Simulation summary

We ran r2SCAN meta-GGA on hexagonal hafnium diboride and found that its mean interband ε2 from 800 to 2500 nm is 23.
When Ca3In2Ga3 in No. 63 is calculated with r2SCAN meta-GGA, the mean interband ε2 from 800 to 2500 nm is 28.
When Ti2Pt2Cu2InAl in No. 115 is calculated with r2SCAN meta-GGA, the mean interband ε2 from 800 to 2500 nm is 25.
We ran r2SCAN meta-GGA on BaPdZnSn2 in No. 119 and found that its mean interband ε2 from 800 to 2500 nm is 16.
We ran r2SCAN meta-GGA on Sc2SiS in No. 63 and found that its mean interband ε2 from 800 to 2500 nm is 23.
We ran r2SCAN meta-GGA on CrNi2Pd in No. 123 and found that its mean interband ε2 from 800 to 2500 nm is 42.
When Sr2AgGa3Ge4 in No. 115 is calculated with r2SCAN meta-GGA, the mean interband ε2 from 800 to 2500 nm is 23.
When Mg14InGa in P4/mmm is calculated with r2SCAN meta-GGA, the mean interband ε2 from 800 to 2500 nm is 62.
We ran r2SCAN meta-GGA on Bi2InS4 in No. 55 and found that its mean interband ε2 from 800 to 2500 nm is 5.6.
We ran r2SCAN meta-GGA on YRh4Ga3 in No. 166 and found that its mean interband ε2 from 800 to 2500 nm is 23.
We ran r2SCAN meta-GGA on CaCuAgSn2 in No. 119 and found that its mean interband ε2 from 800 to 2500 nm is 14.
When Sc3MoC3 in Cmcm is calculated with r2SCAN meta-GGA, the mean interband ε2 from 800 to 2500 nm is 16.
When RhIr in No. 12 is calculated with r2SCAN meta-GGA, the mean interband ε2 from 800 to 2500 nm is 67.
When LaRh2Ga2 in No. 129 is calculated with r2SCAN meta-GGA, the mean interband ε2 from 800 to 2500 nm is 40.
When Pd8Ga2Sb in No. 12 is calculated with r2SCAN meta-GGA, the mean interband ε2 from 800 to 2500 nm is 34.
When Sr2Pd3GeSb4 in No. 115 is calculated with r2SCAN meta-GGA, the mean interband ε2 from 800 to 2500 nm is 32.
We ran r2SCAN meta-GGA on BaZnSi in No. 194 and found that its mean interband ε2 from 800 to 2500 nm is 14.
We ran r2SCAN meta-GGA on LaAuAl2 in No. 63 and found that its mean interband ε2 from 800 to 2500 nm is 30.
When D024 HfPt3 is calculated with r2SCAN meta-GGA, the mean interband ε2 from 800 to 2500 nm is 22.
We ran r2SCAN meta-GGA on HfZrRh4Zn2 in P4/mmm and found that its mean interband ε2 from 800 to 2500 nm is 45.
We ran r2SCAN meta-GGA on Ti2WB6 in No. 191 and found that its mean interband ε2 from 800 to 2500 nm is 37.
When NiPt3 in No. 12 is calculated with r2SCAN meta-GGA, the mean interband ε2 from 800 to 2500 nm is 68.
When BaPdInGe2 in No. 107 is calculated with r2SCAN meta-GGA, the mean interband ε2 from 800 to 2500 nm is 52.
We ran r2SCAN+rVV10 on La2MgNiBi in No. 123 and found that its mean interband ε2 from 800 to 2500 nm is 17.
We ran r2SCAN meta-GGA on La3Zn4Si4 in Immm and found that its mean interband ε2 from 800 to 2500 nm is 27.
We ran r2SCAN meta-GGA on MnNi8 in No. 139 and found that its mean interband ε2 from 800 to 2500 nm is 34.
We ran r2SCAN meta-GGA on HfRh6Ge3P in No. 187 and found that its mean interband ε2 from 800 to 2500 nm is 23.
We ran r2SCAN meta-GGA on TiRhIrGe in I-4m2 and found that its mean interband ε2 from 800 to 2500 nm is 27.
When Ca2Cu3ZnAs4 in No. 115 is calculated with r2SCAN meta-GGA, the mean interband ε2 from 800 to 2500 nm is 6.9.
We ran r2SCAN meta-GGA on TiTaW6 in No. 123 and found that its mean interband ε2 from 800 to 2500 nm is 31.
We ran r2SCAN meta-GGA on Pd5CuIn2 in No. 55 and found that its mean interband ε2 from 800 to 2500 nm is 36.
We ran r2SCAN meta-GGA on Ag6AuIn in P4/mmm and found that its mean interband ε2 from 800 to 2500 nm is 33.